Benchmark for C14 Mg2Lu

Lattice constant c. Calculations give 9.685 Å with DFT (r2SCAN). Measurements give 9.71 Å (MgZn2 type).

Lattice constant a. Calculations give 5.947 Å with DFT (r2SCAN). In the lab it is 5.96 Å (MgZn2 type).